Calculated properties

1. a-InZnO (In:Zn = 2:1), O atom (bonded to 2 In and 2 Zn; 3.15 Å from the defect) at an O vacancy (charge 0; the missing O was bonded to 2 In and 2 Zn; nearest metals In at 1.7 Å, Zn at 2.2 Å, In at 2.4 Å, Zn at 2.6 Å and Zn at 3.3 Å): DFT (r2SCAN) (remark: not checked against measurements; a learned potential made the glass; with the core hole its sign may differ) O 1s binding energy shift without final-state effects, relative to the O average in the defect-free film 0.41 eV, change in the atom's initial-state O 1s binding energy on introducing the defect 0.14 eV
2. the aqueous cleavage of the Si-O bond of SiH2(SiH3)-OH (a cluster model of silicon) by F⁻, 3 further explicit waters, etchant at 1 mol/L, associative path: ωB97M-V/SMD//B3LYP-D4 (remark: this method missed its lab check; rough, as its top isn't a saddle) gas-phase electronic energy term in the Gibbs free energy barrier ΔG‡ at 25 °C -10.5 kJ/mol, implicit solvation term in ΔG‡ (25 °C) 42.2 kJ/mol, ZPE correction to the activation free energy at 25 °C 1.7 kJ/mol, thermal enthalpy contribution to the Gibbs free energy of activation at 25 °C -0.2 kJ/mol, activation entropy term −TΔS‡ at 25 °C 49.7 kJ/mol
3. an O vacancy near the interface of amorphous Al2O3 on amorphous In3GaZn2O8, 6.6 Å into the amorphous In3GaZn2O8 from interface 2, total charge 0, reaction: the O vacancy + H2 → 2 H on its cations: hybrid DFT (HSE06) (remark: one path at one site in one model; the H2 is bound to the site; an end point may not be fully relaxed; may include a change elsewhere in the stack; more than one step, with one saddle converged; not checked against measurements) ΔETS vs. neutral site + H₂(g) 2.73 eV
4. m-ZrO₂, H-vacancy pair (Hᵢ–V_O), charge -2, spin 1/2, on the O site with 4 Zr at a mean 2.21 Å, about C1 symmetry, nucleus: Zr with 1 H at 2.07 Å and 6 O at 2.07 to 2.31 Å, 3.27 Å from the atom with the most spin: PBEsol on HSE06 geometries (remark: not checked against measurements) quadrupolar coupling constant of ⁹¹Zr 24.9 MHz
5. Co [No. 194], unsupported 0.79-nm-thick nanosheet with (0001) faces, made, 4-layer slab at 300 K, current in the [11̄00] direction: r2SCAN on rescaled PBEsol geometries (remark: not checked against measurements; a lower magnetic state may have been missed) ballistic conductance per unit width at E − EF = -0.2 eV 10.5 G₀/nm, ballistic conductance per unit width at E − EF = -0.1 eV 10.5 G₀/nm, ballistic conductance per unit width at E − EF = +0.1 eV 10.3 G₀/nm, ballistic conductance per unit width at E − EF = +0.2 eV 10.7 G₀/nm
6. W [No. 229], bound vacancy–fluorine pair: r2SCAN+rVV10 on rescaled r2SCAN geometries (remark: not checked against measurements) base-10 logarithm of the number of vacancies per host atom needed to bind half of the fluorine atoms at 100 °C -59.5, base-10 logarithm of the number of vacancies per host atom needed to bind half of the fluorine atoms at 400 °C -33.5, base-10 logarithm of the number of vacancies per host atom needed to bind half of the fluorine atoms at 800 °C -21.5
7. bare Pt(111) slab, reaction MoO2Cl2 → MoO2Cl* + Cl* at a full inhibitor layer of aniline (bound by aniline → aniline*; 1.8 per nm²), less one molecule per cell,, supercell area of 1.67 nm²: rev-vdW-DF2//r2SCAN+rVV10 (remark: not checked against measurements) ΔE‡ relative to the separated reactants -1.43 eV, activation barrier from the adsorbed state 0.21 eV, transition-state destabilization by the inhibitor (positive if raised), inhibited minus uninhibited surface at their respective best sites -0.33 eV, energy of the adsorbed products relative to the separated reactants -1.89 eV
8. formation of Al(C₂H₅)₂* and C₂H₅* from Al(C₂H₅)₃* on the Al-terminated (100) face of RuAl precoated with aluminum at 14.9 at./nm², A = 1.07 nm²: harmonic transition-state theory on r2SCAN+rVV10//rev-vdW-DF2 (remark: the same calculation in rev-vdW-DF2 missed its lab check on clean surfaces' barriers; an adsorbed state may be short-lived; the layer is metastable; no saddle, as the path falls straight to the products; may be too fast, as any rise to the separated fragments isn't counted) log10 of the rate constant of the forward reaction in s⁻¹ at 200 °C 11.9, log10 of the rate constant of the forward reaction in s⁻¹ at 300 °C 12.0, log10 of the rate constant of the forward reaction in s⁻¹ at 400 °C 12.0
9. Cl occupying the oxygen site in a-InGaZnO₄, O site with d(O–Zn) = 1.96 Å and d(O–In) = 2.03, 2.08 Å in the defect-free cell, εF at CBM, μ = ½E(Cl₂) and ½E(O₂): DD-PBE0 (remark: a learned potential made the glass; not checked against measurements; one site in one model; the ion has left its site, so it's more like an interstitial near a neutral vacancy) E_form, charge state -1 1.11 eV
10. Si₃N₄/Al₀.₂₅Ga₀.₇₅N system (polar Al₀.₂₅Ga₀.₇₅N orientations), Si atom (bonded to 3 N at 1.71 to 1.74 Å and 1 Si at 2.41 Å; 2.0 Å from the defect's centre; 0.7 Å into the amorphous Si3N4 from the interface at the N face (000-1) of Al0.25Ga0.75N) at an N vacancy (charge -1; 1.4 Å into the amorphous Si3N4 from the interface at the N face (000-1) of Al0.25Ga0.75N) in a stack: PBEsol ΔSCF on HSE06 geometries (remark: atoms' shifts narrowly missed their lab check; one small model of the interface; the frozen core made Si's shifts 12% too large in test molecules) Si 2p CLS vs. the same atom with the defect absent -1.34 eV, initial-state contribution to the Si 2p core-level shift relative to the same atom without the defect -1.09 eV, final-state term of ΔEB(Si 2p) relative to the same atom in the defect-free model -0.25 eV
11. a-SiO₂ with a surface OH coverage of 4.1 per nm², reaction O-H* + Ru(dmbd)(CO)3 → O-Ru(CO)3(dmbd·H)* (Ru(dmbd)(CO)3 = tricarbonyl(2,3-dimethylbutadiene)ruthenium) at a full inhibitor layer of bis(dimethylamino)dimethylsilane (bound by SiMe2(NMe2)2 + H* → SiC4H12N* + C2H7N; 2.1 per nm²), 1.45 nm² supercell, gas pressure 10 Pa: transition-state theory on optB88-vdW//r2SCAN+rVV10 (remark: not checked against measurements; one patch of a glass that a learned potential made; the slab has a lower form; with estimated vibrations) log10(k/s⁻¹) from the adsorbed state at 250 °C -15.3
12. 4H-SiC [No. 186], F-P pair (Fᵢ–P_Si), 4H polytype, charge 0, on the Si site with 4 C at 1.88 to 1.89 Å, atom: F with 3 Si at 1.86 to 1.88 Å and 6 C at 2.24 to 2.29 Å, part of the defect: PBEsol ΔSCF on r2SCAN geometries (remark: such values missed their lab check, which had only other elements) F 1s binding energy minus that of fluorine substituting for carbon in charge state +1 -2.15 eV
13. the gas-phase dissociation TaCl5(SMe2)⁺ (in loosely held pieces) → TaCl5⁺ + Me2S: ωB97M-V//ωB97X-D3(BJ) (remark: not checked against measurements; DFT may falsely share the charge between the ion's pieces) dissociation energy at 0 K 2.29 eV
14. one Rh atom on free-standing monolayer h-BN with a 21.8° tilt boundary of pentagons and heptagons, with N-N bonds, where it lands from above, in a periodic sheet of 96 atoms: r2SCAN+rVV10 (remark: the cell has a second, opposite boundary) highest occupied level relative to vacuum on the atom side -4.02 eV, lowest unoccupied level relative to vacuum on the atom side -2.62 eV
15. reaction [Ru(H₂O)₆]³⁺ + C₂H₄NO₂⁻ ⇌ [Ru(C₂H₄NO₂)(H₂O)₄]²⁺ + 2 H₂O in aqueous solution, ligand, in any protonation state: glycinate: LC-ωPBE-D3(BJ)/SMD//B3LYP-D4 with no outer waters (remark: the same calculation in ωB97M-V/SMD missed its lab check; the method's mean absolute error on like measurements is 8.8 log units) binding constant expressed as log10 K at 25 °C 29.8
16. Al [No. 225], substitutional P impurity (PAl): DFT-PBEsol (remark: not checked against measurements) formation energy relative to the most stable P site 0.00 eV